* dried amorphous SiO2, with strained, exposed Si and 1.4 free OH per nm², reaction HfCl4 → HfCl3* + Cl* at a full inhibitor layer of aniline (bound by aniline → C6H6N* + H*; 1.4 per nm²), 1.45 nm² cell: r²SCAN+rVV10 (remark: an unconfirmed saddle; one patch of a glass that a learned potential made; the slab has a lower form) reacting Hf-O distance at the transition state 1.91 Å, reacting Cl-Si distance at the transition state 2.55 Å, reacting Hf-Cl distance at the transition state 2.66 Å, reacting O-Si distance at the transition state 3.35 Å
* wurtzite-structure AlN with 41.7% of its cation sites occupied by Sc, stress-free, one quasi-random Al28Sc20N48 cell, uniform polarization reversal through the layered hexagonal structure: DFT (PBEsol) ferroelectric polarization Ps along c, half of the total reversal 2P_s 98.5 μC cm⁻²
* CuAl in C2/m, No. 12, Al vacancy (V_Al), cell with β = 125°: r²SCAN + transition-state theory with r²SCAN vibrations (remark: this method missed its lab check on diffusion in compounds; its lowest form is Cu vacancy plus Cu on Al's site) log₁₀ of the defect's own diffusivity parallel to b (cm²/s, not multiplied by defect concentration) at 300 °C -10.2
* HfZrO4 in Pc, No. 7, H-C pair (H_i–C_O), polar orthorhombic phase, Hf and Zr in alternate (001) planes, charge +3, on the O site with 2 Zr at 2.04 to 2.16 Å and 1 Hf at 2.13 Å: DFT (r2SCAN) average net Bader charge of 2 oxygen atoms at a distance of 1.9 Å from the defect centre -1.23 e, net Bader charge of one zirconium atom located 2.3 Å from the centre of the defect 2.63 e, net Bader charge of one hafnium atom located 2.5 Å from the centre of the defect 2.55 e, net Bader charge of one oxygen atom located 2.5 Å from the centre of the defect -1.35 e, net Bader charge of one oxygen atom located 2.6 Å from the centre of the defect -1.31 e, average net Bader charge of 2 oxygen atoms at a distance of 2.8 Å from the defect centre -1.34 e
* gas-phase reaction SiH2Br2 + HF → SiH2FBr + HBr: ωB97M-V//PBE0-D3(BJ) (remark: not checked against measurements; the barrier from the reactants' complex may be much higher) Δ‡H (one step, 298 K, from separated reactants) 94.7 kJ/mol, Gibbs free energy of activation at 298 K and 1 bar (one step, relative to separated reactants) 135 kJ/mol, Gibbs free energy of activation at 500 K and 1 bar (one step, relative to separated reactants) 163 kJ/mol, Gibbs free energy of activation at 700 K and 1 bar (one step, relative to separated reactants) 191 kJ/mol
* pristine Ru(0001), HfCl4 adsorbed on a full inhibitor layer of pivalic acid (bound by tBuCOOH → C5H9O2* + ½ H2; 3.8 per nm²), less one molecule per cell,, 1.57 nm² cell: transition-state theory on r²SCAN+rVV10 (remark: not checked against measurements; it binds more strongly between the inhibitors; with estimated vibrations) kB T² d ln k_des/dT for molecular desorption at 250 °C 0.44 eV, log10 of the prefactor of molecular desorption in s⁻¹ at 250 °C 16.5, common logarithm of k_des in s⁻¹ for the molecularly adsorbed species leaving intact at 150 °C 11.2, common logarithm of k_des in s⁻¹ for the molecularly adsorbed species leaving intact at 250 °C 12.2, common logarithm of k_des in s⁻¹ for the molecularly adsorbed species leaving intact at 350 °C 12.9
* Si in Fd-3m, No. 227, ordered alloy with Te on 1 of 16 Si sites, neutral Si15Te cell of symmetry F-43m, in shear on (111) along [11-2], other stresses relaxed: DFT (PBEsol) (remark: the structure may change to another form before the highest stress) shear stress based on instantaneous area at a shear strain γ of 6.1% 1.55 GPa, shear stress based on instantaneous area at a shear strain γ of 6.6% 1.66 GPa, shear stress based on instantaneous area at a shear strain γ of 7% 1.78 GPa, shear stress based on instantaneous area at a shear strain γ of 10.5% 2.56 GPa, shear stress based on instantaneous area at a shear strain γ of 12.2% 2.75 GPa
* H2* → 2 H* on EtCp-precovered Rh(111) (2.5 EtCp/nm²), 1.57 nm² cell: harmonic transition-state theory on optB88-vdW//rev-vdW-DF2 (remark: the same calculation in rev-vdW-DF2 missed its lab check on clean surfaces' barriers) log10 of the reverse rate constant in s⁻¹ at 300 °C, per site at unit coverages 7.1, log₁₀ of the reaction probability per gas-surface collision at 300 °C, without blocking by the layer -2.2